{"compound": "PtAl2", "space_group": "Fm-3m", "system": "interstitial Cl, most stable site, Cl takes a site of Pt and pushes that atom out, Cl next to 8 Al, host Pt displaced off the lattice sites, Cl taken from Cl2 gas", "method": "PBEsol on rescaled r2SCAN geometries", "remark": "not checked against measurements; the lowest interstitial has a host atom off its site, which may take a high barrier to reach; in the undisturbed crystal it would dissolve less, bind to vacancies much more strongly and perhaps move faster", "solution energy (without zero-point energy) [eV]": 0.27, "solution energy (with zero-point energy from r2SCAN) [eV]": 0.28}
{"compound": "non-crystalline In–Ga–Zn oxide with [In]:[Ga]:[Zn] = 3:1:1", "system": "Ga atom (neighbours O at 1.91, 1.96, 1.97, 1.98 and 2.18 Å; H at 1.76 Å; nearest metal Zn at 2.91 Å; 1.76 Å from the defect) at interstitial H (charge -1; as H on metal; nearest metals Ga at 1.8 Å, In at 1.9 Å, Zn at 3.0 Å, In at 3.4 Å and In at 3.4 Å)", "method": "HSE06 ΔSCF on r2SCAN geometries", "remark": "not checked against measurements; a learned potential made the glass; usually not the lowest form at this charge; without the cell's charged background, about 0.2 eV higher per unit of positive charge", "core-level Ga 2p binding-energy shift (relative to its element's mean in the defect-free film) [eV]": -0.22}
{"compound": "OH⁻-mediated Si–O bond scission in the SiO2 model cluster Si(OH)3-OSi(OH)2F in water", "system": "3 extra explicit H2O, [etchant] = 1 M, associative pathway", "method": "PBE0-D3(BJ)/SMD//B3LYP-D4", "remark": "this method missed its lab check", "Gibbs energy of the reactant complex relative to the separated reactants (25 °C) [kJ/mol]": -48.3, "Gibbs energy of the first transition state relative to the separated reactants (Si-O forms and 2 H transfers, 25 °C) [kJ/mol]": 19.5, "Gibbs energy of the intermediate relative to the separated reactants (adduct, 25 °C) [kJ/mol]": -4.3, "Gibbs energy of the second transition state relative to the separated reactants (Si-O breaks, 25 °C) [kJ/mol]": 13.9, "Gibbs energy of the product complex relative to the separated reactants (25 °C) [kJ/mol]": -30.9}
{"compound": "reaction Al(C2H5)3* → Al(C2H5)2* + C2H5* on Al-terminated Al3Ta(110) precovered with 7.2 CH3 per nm²", "system": "1.4 nm² surface supercell", "method": "harmonic transition-state theory on RPBE//rev-vdW-DF2", "remark": "it may split as it lands; the layer has a lower arrangement that the search missed; only an estimate, as no saddle converged; may be too fast, as any rise to the separated fragments isn't counted; the reactant is unbound in this method, so this means little", "log10 of the forward rate constant in s⁻¹ (200 °C)": -21.9, "log10 of the forward rate constant in s⁻¹ (300 °C)": -16.3, "log10 of the forward rate constant in s⁻¹ (400 °C)": -12.3}
{"compound": "2H-AlN", "system": "defect pair of Al-site Li and Al-site Ge, charge 0, spin 1/2, about Cs symmetry, nucleus: N with 4 Al at 1.89 to 1.91 Å, 2.88 Å from the atom with the most spin, mean of 2 alike", "method": "PBEsol on HSE06 geometries", "isotropic ¹⁴N hyperfine coupling a [MHz]": 2.31, "axial ¹⁴N hyperfine coupling b (A∥ = a + 2b) [MHz]": 2.66, "quadrupole coupling eQVzz/h of ¹⁴N [MHz]": 0.23, "net spin on the atom (in its Voronoi cell) [electrons]": 0.050}
{"compound": "B3 (zinc blende) Al0.75Sc0.25N substitutionally doped with 8.33 cation% Be and 8.33 anion% O", "system": "fully relaxed Al32Sc12Be4N44O4 supercell, one special quasi-random structure", "method": "r2SCAN+rVV10", "remark": "the same calculation in HSE06 missed its lab check", "calculated band gap (counting any defect levels) [eV]": 3.24}
{"compound": "the reaction Ru(CH2CHCHCH2)(CO)3* → Ru(CH2CHCHCH2)(CO)2* + CO* on Ru(0001) precovered with 7.5 NH per nm²", "system": "1.59 nm² cell", "method": "rev-vdW-DF2", "remark": "the layer has a lower arrangement that the search missed", "Ru-O distance in the transition state (breaking bond) [Å]": 2.72, "magnitude of the transition state's imaginary frequency (rigid slab) [cm-1]": 121, "net Bader charge on the adsorbate in the transition state [e]": -1.08, "zero-point correction to the forward barrier [eV]": -0.01}
{"compound": "hexagonal Os", "space_group": "P63/mmc, #194", "system": "vacancy-mediated migration of K, on the Os sublattice, in a pair with one Os vacancy", "method": "r²SCAN", "Bader charge of K (in the lowest state) [e]": 0.50, "magnetic moment of K (in the lowest state) [μB]": 0, "relaxation volume (in the lowest state) [Å³]": 2.8, "shortest K-Os distance (in the lowest state) [Å]": 2.53}